ZrRhSn (P-62m) / r2SCAN / net magnetic moment μ 0.00 μ_B/atom
Ag2HgSiPo4 (I-4) / HSE06 / calculated band gap Eg 0.00 eV
LiGeCl3 (P213) / r2SCAN+rVV10 / density ρ 2.66 g/cm³ / decomposition energy ΔEd (compound minus competing phases) 72 meV per atom / cohesive energy per atom 3.28 eV/atom
LiTaSiO5 (Cc) / PBE / net magnetic moment μ 0.00 μ_B/atom
PuIn3 (Pm-3m) / r2SCAN / density ρ 9.67 g/cm³ / cohesive energy per atom 3.04 eV/atom / DOS at the Fermi level 0.69 per eV per atom; vs experiment: density = 9.9 g/cm³ (partially ordered AuCu3 type, X-ray)
LiSeCN (Pnma) / r2SCAN / density ρ 2.77 g/cm³ / decomposition energy ΔEd (compound minus competing phases) 224 meV per atom / cohesive energy per atom 4.44 eV/atom
LuWN3 (Pna21) / HSE06 / calculated minimum direct band gap 2.28 eV
LuAl(HF2)3F3 (R3) / r2SCAN / calculated band gap Eg 7.97 eV